First-principles data

copper palladium nitride (PdCu3N) in Pm-3m, S substituting for N (SN), 1 in 8; r2SCAN; unit-cell edge length a: 3.892 Å; average bond length at the dopant site (6 nearest neighbors): 2.077 Å; volumetric strain based on volume per atom: 3.853 %
TaCoNiSi3 in R3m, Mn substituting for Co (MnCo), 1 in 4; HSE06; density of electronic states g(E) within roughly 0.4 eV on either side of the Fermi level: 0.177 states/eV per atom
CsFe2S3 in C2/m, neutral Fe vacancy (VFe), 24-atom cell; PBEsol; average outward relaxation of the first-neighbor shell around the defect: -0.036 Å; max. displacement of host atoms: 0.109 Å
AgCuAl3 in I4mm, (110) surface, 4.0 Å film; SevenNet-0 (machine-learned potential); specific surface energy: 0.87 J m-2
CoPt3Ni3 in R3m; r2SCAN; magnetization M: 0.72 μ_B/atom
TiNbGaC in P6_3mc, Al substituting for Ga (AlGa), 12.5% Al; r2SCAN; density of electronic states g(E) within roughly 0.4 eV on either side of the Fermi level: 0.324 states/eV per atom
Sb3AsTe3 in C2/m; BEEF-vdW; density of electronic states g(E) within roughly 0.4 eV on either side of the Fermi level: 0.181 states/eV per atom
Ni4Cu in I4/mmm; PBEsol; K_0: 217 GPa
BaMoFeP2 in I-4m2; mTASK; magnetization M: 0.51 μ_B/atom
CrRu3 in Imm2, (100) surface, 4.0 Å film; HISS (remark: doubtful: it includes the strain energy of another functional's geometry); specific surface energy: 3.12 J m-2
MgRuNiAl(110) surface in F-43m, 8.4 Å film; optB88-vdW (remark: doubtful: it includes the strain energy of another functional's geometry); specific surface energy: 1.97 J m-2
Hf2Co2In(100) surface in P4/mbm, 10.6 Å film; PBEsol; vacuum work function: 3.72 eV